Calculated properties

- a-TiO2 with an OH site density of 4.1 sites/nm², tetrakis(dimethylamido)titanium adsorbed on a full inhibitor layer of butanethiol (bound by BuSH + OH* → C4H9S* + H2O; 2.7 per nm²), less one molecule per cell,, 1.46 nm² supercell: HSE06-D3(BJ)//r2SCAN+rVV10 (remark: not checked against measurements; one patch of a glass that a learned potential made) molecular adsorption energy (negative if bound) -1.60 eV
- zincblende SiGe, V_Ge defect, an ordered alloy, charge -3, spin 1/2, about C2v symmetry, nucleus: Ge with 4 Si at 2.41 to 2.46 Å, 4.35 Å from the atom with the most spin, mean of 4 alike: PBEsol on HSE06 geometries (remark: a lower, rearranged state exists; the state is in doubt; the isotropic part lacks core polarization) isotropic ⁷³Ge hyperfine coupling a -4.77 MHz, axial ⁷³Ge hyperfine coupling b (A∥ = a + 2b) -0.81 MHz
- gaseous Ti(N(CH3)2)2CpCl: ωB97X-D3(BJ) dipole moment 3.66 D
- excess Ge atom in non-crystalline Ta36Si14N50, geometry-optimized from the largest cavities, site average: r2SCAN (remark: a learned potential made the glass) Bader charge of Ge (at the easiest hop's saddle) -0.15 e, Bader volume of Ge (at the easiest hop's saddle) 17.9 Å³, magnetic moment of Ge (at the easiest hop's saddle) 0.0 μB, distance from Ge to its nearest atom (at the easiest hop's saddle) 2.11 Å
- AlN(0001), with NH2 on three in four of the top Al atoms and NH3 on the rest, reaction NH2* + butanal → N=C4H8* + H2O, 1.00 nm² cell, gas at 10 Pa: transition-state theory on HSE06-D3(BJ)//r2SCAN+rVV10 (remark: r2SCAN+rVV10 missed its lab check on sticking probabilities; a higher saddle may lie on the way; a lower path may exist; a lower, reacted state exists; other bonds change too; the polar slab has an unscreened field; with estimated vibrations) Arrhenius activation energy of the reaction from the adsorbed state (250 °C) 1.95 eV, log10 of the rate constant of the reaction from the adsorbed state in s⁻¹ (250 °C) -8.1, log10 of the reverse rate constant in s⁻¹ (250 °C) -3.1, log10 of the reaction probability per collision (250 °C) -21.1
- single gas-phase pair of neutral Fe and Hg atoms, lowest-energy electronic solution found: scalar-relativistic r2SCAN energy of the next electron configuration found above the lowest (1.8 Å apart) 0.14 eV, energy of the next electron configuration found above the lowest (2 Å apart) 0.03 eV, energy of the next electron configuration found above the lowest (2.2 Å apart) 0.04 eV, energy of the next electron configuration found above the lowest (2.4 Å apart) 0.06 eV, energy of the next electron configuration found above the lowest (2.6 Å apart) 0.01 eV
- gas-phase dissociative electron attachment e⁻ + P(OEt)2 → P(OEt)⁻ + OEt: CCSD(T)//ωB97X-D3(BJ) (remark: not checked against measurements; a structure keeps a stray imaginary mode) thermochemical threshold energy at 0 K 2.93 eV
- Nb(CH3)3Cl + SiH3Cl abstraction channel of the gas-phase Nb(CH3)3Cl2 + SiH3 reaction: ωB97M-V on a saddle from the learned potential OrbMol-v2 (remark: not checked against measurements; DFT didn't confirm this saddle) transition-state electronic energy relative to the separated reactants (doublet path) -62.6 kJ/mol
- a-InGaZnO (In:Ga:Zn = 3:2:1), In atom (neighbours O at 2.06, 2.08, 2.18 and 2.36 Å; H at 1.73 Å; nearest metal Zn at 2.93 Å; 1.73 Å from the defect) at an O vacancy holding two H (charge 0; as two H on metals; the missing O was bonded to 2 In and 1 Zn; nearest metals In at 2.0 Å, Zn at 2.3 Å, In at 2.4 Å, Ga at 2.8 Å and Ga at 3.4 Å): HSE06 on r2SCAN geometries (remark: such values missed their lab check, which had only other elements; a learned potential made the glass) quadrupole coupling C_Q of ¹¹⁵In -462 MHz, field-gradient asymmetry η 0.64
- β-Si3N4, N_i defect, μ_tot(q = +2) = 1 μB, μ_tot(q = +1) = 0 μB: HISS (remark: this method missed its lab check) transition level above valence band (+2/+1) 0.63 eV, transition level below conduction band (+2/+1) 6.00 eV
- a-SiO2 with an OH site density of 4.1 sites/nm², reaction O-H* + RuO4 → O-RuO3(OH)* at a full inhibitor layer of octylphosphonic acid (bound by OctPO3H2 + OH* → PC8H18O3* + H2O; 4.1 per nm²), less one molecule per cell,, 1.45 nm² supercell: r2SCAN+rVV10 (remark: not checked against measurements; an unconfirmed saddle; one patch of a glass that a learned potential made; the reference layer relaxed to a lower form; the slab has a lower form) transition-state energy (relative to the separated reactants) 0.82 eV, activation barrier (from the adsorbed state) 1.43 eV, shift of the transition-state energy by the inhibitor (inhibited less uninhibited surface, each at its best site) 0.19 eV
- As in place of one Mo atom 2.5 Å below the Mo(111) surface: r2SCAN+rVV10 on rescaled rev-vdW-DF2 geometries (remark: the same calculation in rev-vdW-DF2 missed its lab check on pure metals) substitution energy (As taken from gaseous AsH3 minus 3/2 H2, Mo returned to solid Mo) 0.26 eV, segregation energy (from the like site 5.2 Å deep, negative if this site is favored) 0.21 eV